ordered Ba₂Sb₀.₂₅As₀.₇₅ [Amm2]; rVV10; density of states within about 0.4 eV of the Fermi level 0.681 states/eV per atom
As1 Bi1 Pb2 Sb2 Zn2 [P1]; hybrid DFT (HSE06); density of states within about 0.4 eV of the Fermi level 0.084 states/eV per atom; energy of mixing from ZnPbAsSb and ZnPbBiSb in the Cc structure 4.749 meV/atom
Ga4 Hf1 Sb4 Sc2 Zr1 [I4mm]; DFT (LDA); density of states within about 0.4 eV of the Fermi level 0.534 states/eV per atom
Na2N2Cl [C2/m]; DFT-PBEsol; density of states within about 0.4 eV of the Fermi level 0.413 states/eV per atom; highest zone-centre vibration of the computed cell 1882 cm⁻¹
O4 Sc1 Y7 [C2]; hybrid DFT (HSE06); density of states within about 0.4 eV of the Fermi level 0.419 states/eV per atom; energy of mixing from Sc2O and Y2O in the I41/amd structure 12.88 meV/atom
N2 W1 Zr1 [P-6]; TPSS; density of states within about 0.4 eV of the Fermi level 0.175 states/eV per atom
P3 Se2 Te1 Y6 [C2/m]; DFT-PBEsol; density of states within about 0.4 eV of the Fermi level 0.335 states/eV per atom; shear modulus (Hill average) 52.90 GPa; Young's modulus (Hill average) 131.2 GPa; Poisson's ratio (Hill average) 0.240; longitudinal speed of sound in a polycrystal 5.353 km/s; transverse speed of sound in a polycrystal 3.131 km/s
Ga1 La1 Pd1 [Imm2]; r2SCAN-L; density of states within about 0.4 eV of the Fermi level 0.661 states/eV per atom
Ti3Ta3C4N2 [P4mm]; r2SCAN+SOC; density of states within about 0.4 eV of the Fermi level 0.340 states/eV per atom
VSe [Pnma]; HSE12; density of states within about 0.4 eV of the Fermi level 0.362 states/eV per atom
O2 Sc6 Si1 Sn1 [Fm-3m]; rMS-RPBEl; density of states within about 0.4 eV of the Fermi level 0.930 states/eV per atom; energy of mixing from Sc3SnO and Sc3SiO in the Pm-3m structure 10.80 meV/atom
N1 Ti1 [Cmcm], at the lattice parameters of MoN; DFT (r2SCAN); density of states within about 0.4 eV of the Fermi level 0.595 states/eV per atom